First-principles data

Within DFT (LDA), CdAg2GeTe4 (space group I-42m) is found to have a bulk modulus of 52 GPa. Ca3SrS4 (space group P4/mmm) was studied in DFT (LDA), where its bulk modulus equals 65 GPa. Zn2AuTi3 (space group P4mm) was studied in DFT-PBEsol, where its bulk modulus equals 136 GPa. Within PET-OMAD-S (machine-learned potential), MgYCu2 (space group Fm-3m) is found to have a bulk modulus of 73 GPa. Within HSE12, Ru2NbTi (space group P4/mmm) is found to have a bulk modulus of 260 GPa. IrNaS2 (space group R-3m) was studied in PET-MAD-S 1.6+D3(BJ) (machine-learned potential), where its bulk modulus equals 75 GPa. AlB4N5 (space group Imm2) was studied in DFT-PBEsol, where its bulk modulus equals 330 GPa. Zn3Rh3Ir3VTa2 (space group Imm2) was studied in DFT-PBEsol, where its bulk modulus equals 257 GPa.